Simulation summary

* HgZnAgI5 (space group P1, triclinic): rev-vdW-DF2 average electron effective mass 0.34 m₀